DFT results

PET-MAD-S 1.6 (machine-learned potential) predicts that CdInPSe (R3m) has an elastic stiffness constant C44 of 18.76 GPa, a Poisson's ratio (Voigt–Reuss–Hill average) of 0.324, an aggregate compressional wave velocity V_P of 4.110 km s⁻¹, a S-wave velocity of the polycrystalline material of 2.096 km s⁻¹ and a Debye temperature Θ_D from the average sound velocity of 232.7 K.